DFT results

When Pca2₁ Hf₀.₅Zr₀.₅O₂ with 6.25% Mg on cation sites, compensated by vacancies on 3.12% of O sites (epitaxially strained to the (111) plane of the polar phase at +2% biaxial strain, in its own lowest-energy orientation, single Hf₁₅Zr₁₅Mg₂O₆₂ SQS) is calculated with r2SCAN+rVV10, the average AIM (Bader) charge of Mg is 1.76 e, the average AIM (Bader) charge of Hf is 2.73 e, the average AIM (Bader) charge of Zr is 2.69 e and the average AIM (Bader) charge of O is -1.37 e.
We ran r2SCAN+rVV10 on wurtzite AlN with Mg on 12.5% of the cation sites and Zr on 12.5% of the cation sites, with the dopants filling whole columns along c (stress-free, Al36Mg6Zr6N48 cell) and found that its average AIM (Bader) charge of Mg is 1.70 e.
We ran r2SCAN+rVV10 on the non-polar Pbcn phase of HfO₂ with 3.12% of the cations replaced by Mg and 3.12% by W (unstressed, disorder represented by a single Hf₃₀MgWO₆₄ quasirandom cell) and found that its average AIM (Bader) charge of Mg is 1.77 e, its average AIM (Bader) charge of Hf is 2.74 e, its average AIM (Bader) charge of W is 3.18 e and its average AIM (Bader) charge of O is -1.36 e.
We ran r2SCAN+rVV10 on P21/c ZrO₂ with 6.25% of the cations replaced by Mg and 6.25% by Mo (unstressed, disorder represented by a single Zr₂₈Mg₂Mo₂O₆₄ quasirandom cell) and found that its average AIM (Bader) charge of Mg is 1.77 e, its average AIM (Bader) charge of Zr is 2.68 e, its average AIM (Bader) charge of Mo is 2.86 e and its average AIM (Bader) charge of O is -1.32 e.
When Mg/W-codoped HfO₂ in the antipolar Pbca phase, 6.25 cation% Mg and 6.25 cation% W (unstressed, disorder represented by a single Hf₂₈Mg₂W₂O₆₄ quasirandom cell) is calculated with r2SCAN+rVV10, the average AIM (Bader) charge of Mg is 1.78 e, the average AIM (Bader) charge of Hf is 2.73 e, the average AIM (Bader) charge of W is 3.15 e and the average AIM (Bader) charge of O is -1.35 e.